Calculated properties

HSE gives Ni on W's site in 2H-WSe2 [P63/mmc] a distance from the Ni atom to its nearest neighbour, Se (charge -2) of 2.30 Å and a displacement of the Ni atom from the lattice site (charge -2) of 0.68 Å.